Computed values

| Compound | Case | Theory | Remark | Y–O distance (attacked atom to leaving atom) [Å] | Distance from the molecule-derived N to the attacked Y site [Å] | Distance between the N of the molecule and the transferred H [Å] | Leaving O–transferred H separation [Å] |
|---|---|---|---|---|---|---|---|
| Y2Si2O7 (amorphous) | reaction Y-O + NH3 → Y-NH2 + H-O of one molecule with one Y-O bond, reaction product at a typical 2.3 Å bond, attacked Y 7-fold coordinated by O, leaving O bound to 4 Y at 98°, 105° and 125° to the bond | r2SCAN+rVV10 | a learned potential made the glass; other bonds change too; the attacked bond doesn't fully break | 2.51 | 2.35 | 4.98 | 1.00 |